Calculated properties

| Formula | Symmetry | System | Theory | Remark | Result |
|---|---|---|---|---|---|
| atomic H on Si-precovered Ir(111) (15.5 Si/nm²) | - | surface cell area 1.61 nm² | optB88-vdW//rev-vdW-DF2 | the same calculation in rev-vdW-DF2 missed its lab check on clean surfaces | formation energy (against H2(g)) -0.02 eV |
| amorphous ternary oxide containing indium and zinc in a mole ratio of 1 to 5 | - | O atom (bonded to 3 In; 3.13 Å from the defect) at interstitial H (charge -1; as a hydroxyl; nearest metals Zn at 2.4 Å, Zn at 2.5 Å, In at 2.6 Å, Zn at 2.7 Å and In at 2.9 Å) | LAK on r2SCAN geometries | such values missed their lab check; a learned potential made the glass; it may ionize in a larger cell; metals trap two of the electrons, and in HSE06 such forms are almost never as stable as charge +1 | quadrupole coupling C_Q of ¹⁷O 3.56 MHz |
| SiPh(OMe)3 adsorbed on amorphous Si2N2O with 1.7 NH2, 3.4 OH and 3.4 NH per nm² | - | adsorbed without dissociation, 0.85/nm² | HSE06-D3//r2SCAN+rVV10 | not checked against measurements; one small patch, and a learned potential made the glass; the surface is metastable, as it has a lower form | adsorption energy (negative if bound) -1.12 eV |
| Si substituting for Ru at the metastable form of the coincidence interface of RuAl(110) with O-terminated α-quartz SiO2(0001) | - | one solute atom per 1.26 nm², matched at 10:6 surface cells, rotated by 0°, SiO2 strained by 1.1% and -1% | r²SCAN | this method missed its lab check; an idealized interface, with no sites tried inside the SiO2; the partner has distorted; the clean interface may be only metastable; may not be fully relaxed; the host has moments that may be an artifact; the interface was relaxed in a higher electronic state; the conductor would break within itself first; the fracture surfaces are metastable; the bare oxygen-rich face may have a lower form | Rice-Wang change in the work of separation per solute atom (negative if embrittling) (solute on the RuAl fracture surface) 0.00 eV; change in the work of separation per area (solute on the RuAl fracture surface) 0.00 J/m² |
| gas-phase DI channel e⁻ + NiHCl → 2e⁻ + NiH⁺ + Cl | - | - | r2SCAN-D4//ωB97X-D3(BJ) | not checked against measurements | thermochemical threshold energy at 0 K 12.24 eV |
| initially bare NiAl(110), after adsorbing 8.7 I per nm² | - | reaction 1/2 I2(g) → I(surface), 0.92 nm² cell | rev-vdW-DF2//r2SCAN+rVV10 | r2SCAN+rVV10 missed its lab check; a rebuilt layer, which a real surface needn't reach | mean reaction energy (from zero up to this coverage) -1.25 eV; mean reaction energy (from 4.3 per nm² up to this coverage) -0.88 eV |
| Me2S2 adsorbed on hydroxylated α-Al2O3(0001), with 15.3 bridging OH per nm² | - | adsorbed without dissociation, 0.73/nm² | r2SCAN+rVV10 | - | net Bader charge on the adsorbate 0.02 e; vacuum level shift on adsorption 0.22 eV |
| amorphous Al2SiO5 | - | reaction Si-O + H2O → Si-OH + H-O of one molecule with one Si-O bond, at one 1.61 Å bond picked for a low transition state, with the attacked Si bonded to 4 O, and the leaving O to 1 Si and 1 Al at an angle of 122° to the bond | transition-state theory on r2SCAN+rVV10 | not checked against measurements; a learned potential made the glass; other bonds change too; may be several orders of magnitude too high; the search is unsure in glasses with a metal; includes the molecule's move from another atom, where it may react more easily; the attacked bond doesn't fully break; no tunnelling or back reaction | log10 of the rate constant in s⁻¹ (once the molecule is beside the bond, 25 °C) 9.1 |
| (100)-oriented δ-ZnCl₂ surface | - | reaction Zn(C2H5)* + Cl* + C2H6(g) → Zn(C2H5)2* + HCl(g) at a top Zn atom (originally bonded to 4 Cl), 1.82 nm² surface cell | rev-vdW-DF2//r2SCAN+rVV10 | not checked against measurements; a state may be metastable | reaction energy of the ligand's uptake 2.03 eV |
| calcium silicide CaSi₂ | R3̄m, #166 | calcium vacancy | r2SCAN + dilute-defect thermodynamics with r2SCAN vibrations | this method missed its lab check on diffusion in compounds | log10 of the equilibrium concentration per lattice site at 400 °C (stoichiometric crystal) -6.9; log10 of the equilibrium concentration per lattice site at 400 °C (0.2 at.% excess Ca) -15.8; log10 of the equilibrium concentration per lattice site at 400 °C (0.2 at.% excess Si) -2.5 |
| CH₂C(O)CHCHC(CC)CC(ads) → CH₂C(O)CHCC(CC)CC(ads) + H(ads) on the Ru(101̄1) surface | - | - | RPBE//rev-vdW-DF2 | - | activation barrier from the adsorbed reactant 0.96 eV |
| hydroxylated monoclinic HfO₂(1̄11) surface (2.3 terminal OH/nm², 2.3 bridging OH/nm²) | - | surface Hf atom (bonded to 6 O, and to F of the adsorbate; 1.8 Å below the adsorbate-free surface's top heavy atom) beside intact adsorbed XeF2, areal coverage of 0.76 per square nanometer | r2SCAN ΔSCF on r2SCAN+rVV10 geometries | its lab check passed, but had no case like this; at best metastable, as a reacted form is lower; less sure for a transition metal in a compound | core-level Hf 4f7/2 binding-energy shift (relative to the substrate's own line) 0.23 eV; initial-state part of the Hf 4f7/2 shift (relative to the substrate's own line) 0.16 eV; final-state (screening) part of the Hf 4f7/2 shift (relative to the substrate's own line) 0.07 eV |